First-principles data

| Crystal | Symmetry | Theory | Density of states within about 0.2 eV of the Fermi level [states/eV per atom] |
|---|---|---|---|
| YCo$_{2}$Si$_{2}$ | I4/mmm, No. 139 | HSE06 | 0.222 |